Computed values

compound & symmetry & functional & shortest distance from Ge to its first shell of neighbours [Å] & longest distance from Ge to its first shell of neighbours [Å] \\
\hline
TaNi$_3$GeSi$_3$ & Pm & DFT (PBEsol) & 2.443 & 2.901 \\
CoNiGeSi & P2$_1$/m & DFT (PBEsol) & 2.338 & 2.673 \\